DFT results

RbNaAs2O6 [C2/c] was studied in r²SCAN, where its energy offset between the first and second valence bands equals 0.00 eV.
orthorhombic F [Cmce] was studied in r²SCAN+rVV10, where its energy offset between the first and second valence bands equals 0.00 eV.
Na2PrErTe4 [P2/m] was studied in r²SCAN+rVV10, where its energy offset between the first and second valence bands equals 0.00 eV.
monoclinic Ca₄SbI₅ [C2/m] was studied in r²SCAN+rVV10, where its energy offset between the first and second valence bands equals 0.47 eV.
orthorhombic BaTeSe₃ [Pnma] was studied in r²SCAN+rVV10, where its energy offset between the first and second valence bands equals 0.00 eV.
Within r²SCAN+rVV10, tetragonal ordered AgGa₀.₅Al₀.₅Te₂ [I4̄] is found to have an energy offset between the first and second valence bands of 0.12 eV.
orthorhombic Sc₂Mo₃O₁₂ was studied in r²SCAN, where its energy offset between the first and second valence bands equals 0.00 eV.
Within r²SCAN+rVV10, triclinic C₁₆H₁₃ClO₃S [P1̄] is found to have an energy offset between the first and second valence bands of 0.05 eV.
monoclinic RbLiCdCl₄ [P2₁/m] was studied in r²SCAN+rVV10, where its energy offset between the first and second valence bands equals 0.02 eV.
Within r²SCAN+rVV10, Rb2PaOCl5 [I4mm] is found to have an energy offset between the first and second valence bands of 0.04 eV.
Within r²SCAN+rVV10, triclinic Sr₂InS₄ [P1̄] is found to have an energy offset between the first and second valence bands of 0.00 eV.
tetragonal CaCeO₂Te [I4mm] was studied in r²SCAN, where its energy offset between the first and second valence bands equals 0.00 eV.
Within r²SCAN+rVV10, C5H9N3O2 [P21/c] is found to have an energy offset between the first and second valence bands of 0.00 eV.
C2H12O4S [P21/c] was studied in r²SCAN+rVV10, where its energy offset between the first and second valence bands equals 0.00 eV.
Within r²SCAN+rVV10, triclinic C₃₄H₃₀N₄S₂ [P1̄] is found to have an energy offset between the first and second valence bands of 0.78 eV.
Within r²SCAN+rVV10, monoclinic Na₃Ho₂ScSe₆ [C2/m] is found to have an energy offset between the first and second valence bands of 0.00 eV.
RbSb2(C2O4)F5 [P212121] was studied in r²SCAN, where its energy offset between the first and second valence bands equals 0.00 eV.
orthorhombic PCl₃ [Pnma] was studied in r²SCAN+rVV10, where its energy offset between the first and second valence bands equals 0.00 eV.
C12H14ClN5O4 [P-1] was studied in r²SCAN+rVV10, where its energy offset between the first and second valence bands equals 0.16 eV.
Within r²SCAN+rVV10, rhombohedral Ag₂PbHgCl₆ [R3] is found to have an energy offset between the first and second valence bands of 0.00 eV.
Within r²SCAN, rhombohedral Ba₂ScNbS₆ [R3̄m] is found to have an energy offset between the first and second valence bands of 0.07 eV.
monoclinic ordered AgTe₀.₅S₀.₅ [P2₁] was studied in r²SCAN, where its energy offset between the first and second valence bands equals 0.52 eV.
monoclinic Ag₂ZnSnTeS₃ [Cm] was studied in r²SCAN+rVV10, where its energy offset between the first and second valence bands equals 0.28 eV.
Within r²SCAN, tetragonal Ti₂Pd₂GaBi [I4̄2d] is found to have an energy offset between the first and second valence bands of 0.00 eV.